First-principles data

Task: estimate the r²SCAN result for tetragonal Y₂NbFeSi₂ (space group #115).
Answer: principal component of the electric field gradient at the yttrium site -1.59 ×10²¹ V/m², EFG asymmetry parameter η at the Y site 0.48, principal component of the electric field gradient at the niobium site -2.17 ×10²¹ V/m², EFG asymmetry parameter η at the Nb site 0.00, magnitude of the Nb quadrupole coupling constant 16.8 MHz and highest-frequency Nb NQR line 2.80 MHz

Q: What does r²SCAN+U give for rhombohedral CoIn(BO₃)₂ (space group #148)?
A: The principal component of the electric field gradient at the cobalt site is 0.066 ×10²¹ V/m², the EFG asymmetry parameter η at the Co site is 0.05, the magnitude of the Co quadrupole coupling constant is 0.667 MHz, the highest-frequency Co NQR line is 0.143 MHz, the principal component of the electric field gradient at the indium site is -4.92 ×10²¹ V/m² and the EFG asymmetry parameter η at the In site is 0.00.

Q: What does r²SCAN give for orthorhombic RhF₃ (space group #62)?
A: The principal component of the electric field gradient at the rhodium site is -2.13 ×10²¹ V/m² and the EFG asymmetry parameter η at the Rh site is 0.30.

Task: estimate the r²SCAN result for rhombohedral TlZnGaO₄ (space group #160).
Answer: principal component of the electric field gradient at the thallium site 11.5 ×10²¹ V/m², EFG asymmetry parameter η at the Tl site 0.00, principal component of the electric field gradient at the zinc site -0.141 ×10²¹ V/m², EFG asymmetry parameter η at the Zn site 0.00, magnitude of the Zn quadrupole coupling constant 0.417 MHz and highest-frequency Zn NQR line 0.125 MHz

Task: estimate the r²SCAN+rVV10 result for orthorhombic LiSn₂Br₆ (space group #58).
Answer: principal component of the electric field gradient at the lithium site -0.02 ×10²¹ V/m², principal component of the electric field gradient at the tin site -2.01 ×10²¹ V/m² and EFG asymmetry parameter η at the Sn site 0.88

Q: What does r²SCAN+rVV10 give for monoclinic C₈H₆CdClN₃O₃S (space group #4)?
A: The principal component of the electric field gradient at the chlorine site is -7.16 ×10²¹ V/m², the EFG asymmetry parameter η at the Cl site is 0.28, the magnitude of the Cl quadrupole coupling constant is 14.1 MHz and the highest-frequency Cl NQR line is 7.16 MHz.

Q: What does r²SCAN+U give for rhombohedral CdMoF₆ (space group #148)?
A: The principal component of the electric field gradient at the fluorine site is 9.90 ×10²¹ V/m² and the EFG asymmetry parameter η at the F site is 0.18.

Task: estimate the r²SCAN result for tetragonal ScCrPd₁₄ (space group #123).
Answer: principal component of the electric field gradient at the scandium site -0.46 ×10²¹ V/m², EFG asymmetry parameter η at the Sc site 0.00, magnitude of the Sc quadrupole coupling constant 2.47 MHz, highest-frequency Sc NQR line 0.529 MHz, principal component of the electric field gradient at the chromium site 1.22 ×10²¹ V/m² and EFG asymmetry parameter η at the Cr site 0.00